1. interstitial oxygen in amorphous In₂O₃, at a site where it rests at charge 0 as a peroxide ion, with O bonded to In at 2.23 Å, In at 2.31 Å, In at 2.49 Å, and O bonded to In at 2.16 Å, In at 2.43 Å: DFT (r2SCAN) (remark: a learned potential made the glass; not checked against measurements, and a related check on crystals missed; a single hole may be bound too weakly; one site in one model) E_CBM - E(0/−1) 0.11 eV, E_CBM - E(−1/−2) 0.39 eV, E(0/−1) - E_VBM 0.89 eV, E(−1/−2) - E_VBM 0.60 eV
2. gaseous (1,5-cyclooctadiene)dimethylplatinum (PtMe2(cod)), Pt atom (bonded to 6 C), isolated molecule: r²SCAN on r²SCAN+rVV10 geometries ground-state Bader charge of Pt 0.37 e, QTAIM charge of Pt in the presence of the core hole, including the hole's charge 0.41 e
3. 4H-carborundum (space group #186), point defect Co_{Si}, 4H polytype, charge -2, spin 3/2, on the hexagonal site of Si, about C3v symmetry, nucleus: Si with 4 C at 1.82 to 1.91 Å, 3.07 Å from the atom with the most spin, mean of 6 alike: hybrid DFT (HSE06) (remark: the isotropic part lacks core polarization) isotropic hyperfine interaction with the ²⁹Si nucleus -2.84 MHz, axial spin-dipolar term b of the ²⁹Si A-tensor (A∥ = a_iso + 2b) -0.39 MHz
4. a-InGaZnO (In:Ga:Zn = 4:2:3), O atom (of those within 4 Å) whose 1s level changes most at an O vacancy (charge 0): r²SCAN with half a core hole (remark: such values missed their lab check; a learned potential made the glass; some sites may ionize in a larger cell; some sites include a lasting rearrangement of the glass) onset energy E_onset of the O K absorption edge at 0.25 Mb (average of 15 site values, 1 eV broadening, calibrated against the measured ZnO peak) 531.18 eV, lowest O K-edge XAS onset energy among 15 sites (at a cross section of 0.25 Mb, broadened by 1 eV, aligned to the experimental ZnO peak) 530.58 eV, max E_onset of the O K edge (15 sites, σ_abs = 0.25 Mb, broadening 1 eV, aligned to exp. ZnO peak) 531.92 eV, SD (1σ) of the O K-edge XANES onset energy over 15 sites 0.42 eV, mean O K-edge centroid energy for 15 sites (528–548 eV window, 1 eV broadening, calibrated against the experimental ZnO peak) 538.55 eV, lowest of 15 site-resolved oxygen K-edge absorption centroids (taken from 528 to 548 eV, spectra broadened by 1 eV and calibrated to the experimental ZnO peak) 538.02 eV
5. reaction Zr(CH3)(Cp)* → Zr(Cp)* + CH3* on Si-terminated ZrSi2(021) (axes c < a < b): harmonic transition-state theory on r²SCAN+rVV10//rev-vdW-DF2 (remark: the same calculation in rev-vdW-DF2 missed its lab check on barriers) 200 °C forward rate constant, log10(k/s⁻¹) 11.1, 300 °C forward rate constant, log10(k/s⁻¹) 11.4, 400 °C forward rate constant, log10(k/s⁻¹) 11.7, log10(k_rev/s⁻¹) at 300 °C, per site at unit coverages 0.5
6. reaction cyclo[C(CCH3)CCHCHCH]* → cyclo[CCCHCHCH]* + CH3C* on Si-terminated CoSi2(111): rev-vdW-DF2 (remark: not checked against measurements) energy of reaction with all species adsorbed separately 0.84 eV
7. adsorption structure of NF₃ on bare, non-hydroxylated m-ZrO₂(1̄11), coverage 0.75 per nm², intact: ωB97M-V//r²SCAN+rVV10 (remark: not checked against measurements; at best metastable, as a reacted form is lower in r2SCAN+rVV10) E_ads (negative for stable adsorption) -0.47 eV
8. Ti₃B₄ (space group #71): DFT-PBEsol (remark: not checked against measurements) G/A (ballistic) across (111) 0.625 ×10¹⁵ S/m², direction-averaged specific Sharvin conductance 0.548 ×10¹⁵ S/m²
9. HCl decomposition (HCl* → Cl* + H*) over N-modified Mo(110) with 8.0 N adatoms per nm², 1.12 nm² cell: harmonic transition-state theory on RPBE//rev-vdW-DF2 (remark: any barrier to entering the layer is left out) log₁₀ of the reaction probability per gas-surface collision at 300 °C, without blocking by the layer -10.1
10. Cl-precovered Rh(111) (7.0 Cl per nm²) with adsorbed N₂, 1.01 nm² cell: rev-vdW-DF2 N–N bond length in the adsorbate 1.10 Å
11. gas-phase reaction GaI3 + NH3 → GaI2(NH2) + HI: transition-state theory on CCSD(T)//ωB97M-V (remark: not checked against measurements; the saddle lies below the separated products; the barrier from the reactants' complex may be much higher) log10(k_obs/s⁻¹) under pseudo-first-order conditions, 100 Pa co-reactant, 200 °C -4.5, log10(k_obs/s⁻¹) under pseudo-first-order conditions, 100 Pa co-reactant, 300 °C -3.1, log10(k_obs/s⁻¹) under pseudo-first-order conditions, 100 Pa co-reactant, 400 °C -2.2
12. the gas-phase reaction ZnMe(nPr) → ZnHMe + propene: ωB97M(2)//PBE0-D3(BJ) (remark: not checked against measurements) enthalpy of activation, ΔH‡, at T = 298 K for one step 185.0 kJ mol⁻¹